Simulation summary

Within GW (G0W0 from PBE), ordered Al0.25Ga0.75N (space group No. 156) is found to have a theoretical band gap of 3.60 eV. When Al0.25Ga0.75N (alloy, amorphous) is measured, the optical gap is 4.1 eV (film, from transmission cutoff near 300 nm, UV-visible transmission).
Cu3TaSe2S2 (space group No. 35) ((001) biaxial strain, ε∥ = +2%, ε⊥ = 0) was studied in PBE, where its theoretical band gap equals 1.65 eV.
Within PBE0@PBE, ordered Sn0.5Si0.5O2 (space group No. 173) (under 12 GPa) is found to have a theoretical band gap of 5.60 eV.
WMoO6 (space group P4cc) was studied in PBE, where its theoretical band gap equals 0.78 eV.